DFT results

hexagonal CdCaOSe (space group P63mc)
functional: SG4
remark: doubtful
mean electronic dielectric constant ε∞: 6.033
orientationally averaged refractive index in the long-wavelength limit: 2.456

lithium niobate-type zinc metagermanate
functional: r²SCAN+D3(BJ)
mean electronic dielectric constant ε∞: 4.293
orientationally averaged refractive index in the long-wavelength limit: 2.072
refractive index difference ne − no: -0.025

monoclinic NaKH4N2 (space group Pm)
functional: PBEsol+D3(BJ)
mean electronic dielectric constant ε∞: 2.766
orientationally averaged refractive index in the long-wavelength limit: 1.663

rhombohedral In2CdGeO6 (space group R-3)
functional: DFT (PBEsol)
remark: doubtful
mean electronic dielectric constant ε∞: 5.065
orientationally averaged refractive index in the long-wavelength limit: 2.251

orthorhombic VCuAuAgTe4 (space group P222)
functional: DFT (PBEsol)
remark: doubtful
mean electronic dielectric constant ε∞: 11.72
orientationally averaged refractive index in the long-wavelength limit: 3.424

triclinic ZnMg3Cd2O6 (space group P1)
functional: DFT (PBEsol)
remark: doubtful
mean electronic dielectric constant ε∞: 4.325
orientationally averaged refractive index in the long-wavelength limit: 2.080

K2OsO2Br2Cl2 (space group Fmmm)
functional: DFT (PBEsol)
mean electronic dielectric constant ε∞: 3.312
orientationally averaged refractive index in the long-wavelength limit: 1.820

orthorhombic Al2Na2Po3Te (space group Fmm2)
functional: DFT (PBEsol)
remark: doubtful
mean electronic dielectric constant ε∞: 9.940
orientationally averaged refractive index in the long-wavelength limit: 3.153

tetragonal Al3GaIn2P6 (space group P-4m2)
functional: AK13
mean electronic dielectric constant ε∞: 7.264
orientationally averaged refractive index in the long-wavelength limit: 2.695

orthorhombic Ca4SiGeO8 (space group F222)
functional: DFT (PBEsol)
mean electronic dielectric constant ε∞: 3.261
orientationally averaged refractive index in the long-wavelength limit: 1.806

orthorhombic barium gallate (space group Ama2)
functional: r²SCAN+D4
mean electronic dielectric constant ε∞: 3.233
orientationally averaged refractive index in the long-wavelength limit: 1.798

tetragonal Sn2SrBaN4 (space group I-4)
functional: DFT (PBEsol)
remark: doubtful
mean electronic dielectric constant ε∞: 6.807
orientationally averaged refractive index in the long-wavelength limit: 2.609

delafossite InCuO2 (space group R-3m)
functional: DFT (r2SCAN)
remark: doubtful
mean electronic dielectric constant ε∞: 4.990
orientationally averaged refractive index in the long-wavelength limit: 2.234

trigonal TiAs2O6Br2 (space group P-3)
functional: r²SCAN+D3(BJ)
mean electronic dielectric constant ε∞: 4.215
orientationally averaged refractive index in the long-wavelength limit: 2.053
refractive index difference ne − no: 0.030

PbAlBHfSe6 (space group R3)
functional: DFT (PBEsol)
remark: doubtful
mean electronic dielectric constant ε∞: 10.38
orientationally averaged refractive index in the long-wavelength limit: 3.221

CaMgC3 (space group Pmn21)
functional: DFT (PBEsol)
mean electronic dielectric constant ε∞: 6.492
orientationally averaged refractive index in the long-wavelength limit: 2.548